DFT results

According to DD-PBE0 on HSE06 geometries, a vanadium substitutional on Ga in ZB GaAs (charge 0, spin 1, about Td symmetry, nucleus: As with 3 Ga at 2.45 to 2.46 Å and 1 V at 2.47 Å, 2.47 Å from the atom with the most spin, mean of 4 alike) (remark: the isotropic part lacks core polarization) has a Fermi contact hyperfine constant of ⁷⁵As of -43.9 MHz and a ⁷⁵As anisotropic hyperfine constant b (A∥ = a + 2b) of -7.48 MHz.